Ni2NbTa3 (Fmm2, orthorhombic), (113) facet, spin-unpolarized by r²SCAN -> surface energy 2.70 J/m2
Pd9BaCs5Se12 (Fmm2, orthorhombic) by r²SCAN -> shear modulus 8 GPa, Young's modulus 22 GPa
Pu2Sr3O7 (Cmc2_1, orthorhombic) by r²SCAN+rVV10 -> energy of formation -3.31 eV/atom
W3Ni4Pt2 (P21/m), neutral Ni vacancy, Ni-rich by r²SCAN -> defect formation energy 1.86 eV
GaZnCuSi3S3 (C2/m, monoclinic) by r²SCAN+rVV10 -> volume 19.3 Å³/atom
Sc3Zr7Pt7Au3Pb7Sn3 (R3m) by r²SCAN+rVV10 -> calculated band gap 0.60 eV
BeGeO3 (P6_3cm, hexagonal) by r²SCAN -> bulk modulus 193 GPa
B2ONH (C2/m, monoclinic) by r²SCAN+rVV10 -> net moment 0.00 μB/atom
Ba10As2Se7 (P2_1/c, monoclinic) by r²SCAN -> shear modulus 18 GPa, Young's modulus 46 GPa
Bi4O4Se3 (Amm2, orthorhombic) by r²SCAN+rVV10 -> energy of formation -0.96 eV/atom
Ba4As2Se (I-42d, tetragonal) by r²SCAN -> energy of formation -1.67 eV/atom
PtMgSi (P-62m, hexagonal) by r²SCAN -> energy of formation -0.67 eV/atom
Sc2Y2SrSi2S (P4/mmm, tetragonal) by r²SCAN -> surface energy of the lowest termination of the easiest face 0.44 J/m², work function of the lowest termination of the easiest face 1.80 eV
Ga14ZnGeN16 (Pmm2, orthorhombic) by r²SCANh -> calculated band gap 2.56 eV
Re7CN2 (P-6m2, hexagonal) by r²SCAN -> net moment 0.00 μB/atom
Hf6MgN3S6 (P-31m, trigonal) by OFR2 -> density 8.37 g/cm³, states at Fermi level 0.17 per eV per atom
InMg12LaLi2S16 (P4/mmm, tetragonal) by r²SCAN -> density 3.03 g/cm³, cohesive energy 4.04 eV/atom
CuLi7Cl8 (Fm-3m, cubic) by r²SCAN -> hole self-trapping energy 0.76 eV, depth of the self-trapped hole's level 1.67 eV
MgAg2GeO4 (C2/m, monoclinic) by r²SCAN -> volume 11.9 Å³/atom
Sn3Ni4Zr4Sb (P-43m, cubic) by r²SCAN+rVV10 -> energy of formation -0.77 eV/atom
KScSeS (R3m), (10-17) surface by r²SCAN+rVV10 -> surface energy 0.56 J/m2
Al7Ga8Ge2SiAs14 (Fmm2, orthorhombic), (100) facet by RPBE -> adsorption energy of whole NH3 in RPBE -1.08 eV
GaNaSe2 (I-42d, tetragonal) by r²SCAN -> shear modulus 10 GPa, Young's modulus 26 GPa
Li3GeTeSe2 (P21/c) by HSE -> calculated least direct gap 2.00 eV, calculated band gap with spin-orbit coupling 1.97 eV
Cu2Ba2Te (R-3m, rhombohedral), (01-15) facet by GGA-PBEsol -> work function 2.80 eV
Ti3Cr3In2Tl4Se16 (P-1, triclinic) by r²SCAN -> volume 27.1 Å³/atom
LiAsTeO6 (P4_2nm, tetragonal), (100) facet by HSE06, with the vacuum from r²SCAN+rVV10 -> ionisation energy by HSE06 9.65 eV, electron affinity by HSE06 at the most stable face 6.91 eV
Y3SrSi4 (Pmmn, orthorhombic) by GGA-PBEsol -> volume 22.3 Å³/atom
Al12Cd4Mg13 (I-43m, cubic), (110) facet by GGA-PBEsol -> surface energy 0.75 J/m2
Zr8Sc7CuN16 (Cm, monoclinic) by r²SCAN -> volume 11.7 Å³/atom
Ti13Pt2N12 (I4/mmm, tetragonal) by r²SCAN -> energy of formation -1.76 eV/atom
CuZrAs2 (P4/nmm, tetragonal), point defect He_i by r²SCAN (remark: in a cell of 16 atoms) -> binding energy of one added He atom -2.49 eV, volume that one added He atom takes up 10.1 Å³